First-principles data

## Pb₂Ca₂IBr₇ (Cm, #8)
rVV10 results
direction-averaged hole mass mh (harmonic mean): 0.703 m0
Voigt–Reuss–Hill shear modulus: 7.97 GPa
VRH Young's modulus: 20.65 GPa
ν_VRH: 0.295

## Al₂SnTe (I4̄2d, #122)
DFT (LDA) results
direction-averaged hole mass mh (harmonic mean): 0.166 m0
Voigt–Reuss–Hill shear modulus: 26.50 GPa
VRH Young's modulus: 67.23 GPa
elastic modulus C11: 72.37 GPa
elastic modulus C12: 37.69 GPa

## Cd₄Be₂STe₅ (P3m1, #156)
DFT-PBEsol results
direction-averaged hole mass mh (harmonic mean): 0.224 m0

## yttrium niobate (P2/c, #13)
optB86b-vdW results
direction-averaged hole mass mh (harmonic mean): 1.807 m0